DFT results

Within DD-RSH-CAM, Ba4Ta2O9 (P63/m) is found to have a theoretical maximum bandgap in the neighbourhood of the Fermi energy of 7.120 eV and a theoretical energy of the lowest unoccupied state relative to the highest occupied state of 7.120 eV.
Sr_Ca in CaCl3K (Cmcm) (1/6 substitution) was studied in HSE, where its theoretical maximum bandgap in the neighbourhood of the Fermi energy equals 6.769 eV and its theoretical energy of the lowest unoccupied state relative to the highest occupied state equals 6.769 eV.